Calculated properties

According to HSE06+D3(BJ), Pt3Se4Te2 [#156] (+0.8% uniaxial strain along [11-20]) has a density of states within about 0.2 eV of the Fermi level of 0.238 states/eV per atom, an energy relative to the unstrained cell of 0.614 meV/atom and a uniaxial stress, positive in tension of 1.212 GPa.
According to SCAN, Mg2Hf2Pd [I4/mmm] has a density of states within about 0.2 eV of the Fermi level of 0.967 states/eV per atom.
According to HSE12s, alpha-elemental tin has a density of states within about 0.2 eV of the Fermi level of 0.011 states/eV per atom.
At the r2SCAN+rVV10 level, CuSi2Zr [#129] (on the lattice of ZrCuGe2) shows a density of states within about 0.2 eV of the Fermi level of 0.399 states/eV per atom.
According to optB88-vdW, SSeZr [#166] (on the lattice of PtSSe) has a density of states within about 0.2 eV of the Fermi level of 0.109 states/eV per atom.
According to r2SCAN+SOC, PbTi5 [#65] has a density of states within about 0.2 eV of the Fermi level of 1.136 states/eV per atom.
At the vdW-DF3-opt1 level, AgAl4Cu3 [#65] shows a density of states within about 0.2 eV of the Fermi level of 0.270 states/eV per atom.
According to r2SCAN+rVV10, Co2CuMnN [#123] has a density of states within about 0.2 eV of the Fermi level of 0.564 states/eV per atom, a spin polarisation near the Fermi level of -55.42 % and a largest spin moment on one atom of 3.214 μB.
According to HSE06, WTi2VC4 [R3m] has a density of states within about 0.2 eV of the Fermi level of 0.322 states/eV per atom.
At the r2SCAN+SOC level, Cu2GaNi2Zr [#44] (-0.5% biaxial strain in the (001) plane) shows a density of states within about 0.2 eV of the Fermi level of 0.692 states/eV per atom.
At the HSE06 level, IrPtSi [#129] (on the lattice of PtNiSi) shows a density of states within about 0.2 eV of the Fermi level of 0.281 states/eV per atom.
According to r2SCAN-L, C4MoSi2V [#156] (on the lattice of WMoSi2C4) has a density of states within about 0.2 eV of the Fermi level of 0.398 states/eV per atom.
At the PBEsol level, CsCl-type FeV (-2% biaxial strain in the (001) plane) shows a density of states within about 0.2 eV of the Fermi level of 1.348 states/eV per atom, a mean Fermi velocity of 2.744 10⁵ m/s, a spin polarisation near the Fermi level of 58.94 %, a largest spin moment on one atom of 0.840 μB and a mean in-plane stress, positive in tension of -4.012 GPa. Experimentally, unstrained FeV (Pm-3m) has an ordered moment of 0.91 μB (for Fe, ordered alloy, average Fe moment).
At the r2SCAN level, Ti3MoIr2 [Cmmm] (+0.5% biaxial strain in the (001) plane) shows a density of states within about 0.2 eV of the Fermi level of 0.347 states/eV per atom, an energy relative to the unstrained cell of 0.781 meV/atom and a mean in-plane stress, positive in tension of 1.928 GPa.
At the BEEF-vdW level, GeNi8Sn [#12] (remark: doubtful) shows a density of states within about 0.2 eV of the Fermi level of 1.126 states/eV per atom.
At the r2SCAN level, In3Au4Sn [Im-3m] shows a density of states within about 0.2 eV of the Fermi level of 0.362 states/eV per atom.
According to HSE06, Rh2Ru7 [#162] has a density of states within about 0.2 eV of the Fermi level of 0.769 states/eV per atom, a shear modulus (Hill average) of 230.6 GPa, a Young's modulus (Hill average) of 564.5 GPa, an elastic constant C11 of 696.4 GPa, an elastic constant C12 of 187.8 GPa and an elastic constant C13 of 146.7 GPa.
At the HISS+SOC level, AuInSb2 [#99] shows a density of states within about 0.2 eV of the Fermi level of 0.339 states/eV per atom.
At the LDA level, Al2NbTa [#65] shows a density of states within about 0.2 eV of the Fermi level of 0.441 states/eV per atom.
According to r2SCAN, HfSnTiW [#99] has a density of states within about 0.2 eV of the Fermi level of 0.518 states/eV per atom, a mean Fermi velocity of 3.516 10⁵ m/s, a Drude plasma energy (mean over directions) of 3.412 eV, a Drude plasma energy (in the basal plane) of 3.240 eV, a Drude plasma energy (along c) of 3.734 eV and a resistivity times mean free path, ρλ (mean over directions) of 18.25 10⁻¹⁶ Ω m².
According to r2SCAN+D3(BJ)-ATM+SOC, InO2Ti4Zn [#187] (+2.4% biaxial strain in the (10-10) plane) has a density of states within about 0.2 eV of the Fermi level of 0.706 states/eV per atom, an energy relative to the unstrained cell of 13.42 meV/atom and a mean in-plane stress, positive in tension of 6.504 GPa.
According to r2SCAN, MoTa4 [#12] has a density of states within about 0.2 eV of the Fermi level of 1.009 states/eV per atom, a Drude plasma energy (mean over directions) of 6.318 eV and a resistivity times mean free path, ρλ (mean over directions) of 6.977 10⁻¹⁶ Ω m².
According to HSE06, V4FeW3 [Im-3m] (+1.8% shear strain between [110] and [001]) has a density of states within about 0.2 eV of the Fermi level of 0.375 states/eV per atom, an energy relative to the unstrained cell of 0.747 meV/atom and a shear stress of 1.329 GPa.
At the HSE12s+SOC level, CuRu3Ti4 [#47] shows a density of states within about 0.2 eV of the Fermi level of 0.467 states/eV per atom.